PBE gives a B$_\text{Si}$ center in alpha-quartz silica in P3$_1$21 (B doping level: 16.7%) a net spin moment of the cell of 1 μB and a largest spin moment on one atom of 0.196 μB. PBEsol predicts that ZrHf$_2$TiN$_4$ in Cm has a volume of 11.0 Å³ per atom. vdW-DF-cx predicts that a Bi$_\text{Hf}$ center (6-fold site) in Hf$_2$Zr$_2$N$_3$ in R3m (substituted fraction x = 1/8) (remark: doubtful: the average over energy may be far from the value at the Fermi level itself, and can even change the other way) has a density of states within about 0.4 eV of the Fermi level of 0.430 states/eV per atom. r²SCAN gives an In$_\text{Al}^{×}$ center in InAlO$_3$ in P6$_3$/mmc (30 atoms per supercell, pure elements as reference) (remark: doubtful: it includes the strain energy of another functional's geometry) a defect formation energy of 4.12 eV. PBEsol gives the (110) surface of ZrTiSi4 in F222 (4.3 Å film) a density of states within about 0.2 eV of the Fermi level of 0.449 states/eV per atom. r2SCAN+rVV10 predicts that the (11-20) surface of MgSiO3 in R3c (9.7 Å film) (remark: doubtful: it includes the strain energy of another functional's geometry) has a surface energy of 1.67 J/m². AM05 gives a V$_\text{Tc}^{×}$ center in Tc$_2$Al in I4/mmm (Al-rich limit, 27-atom supercell) (remark: doubtful: it includes the strain energy of another functional's geometry) a defect formation energy of 2.81 eV. AM05 predicts that the (11-20) surface of SrMgSeTe in R3m (4.3 Å film) has a surface energy of 0.40 J/m².